| crystal | space group | case | theory | strain energy per atom [meV/atom] | mean in-plane stress σ_∥ (positive = tensile) [GPa] |
|---|---|---|---|---|---|
| α-quartz SiO2 | P3221 | -2.4% biaxial strain in the (0001) plane | PBEsol | 4.678 | -2.070 |